* BaSrTe2O6 (space group R-3): r²SCAN+D4 εs 10
* wurtzite-derived Mg2PN3: r²SCAN+D4 εs 9
* Cs3RbLi2P2 (space group Pm), under uniaxial strain of -3% in the [100] direction: PBEsol (remark: doubtful) εs 15
* CuCdScS3 (space group Cm): PBEsol εs 11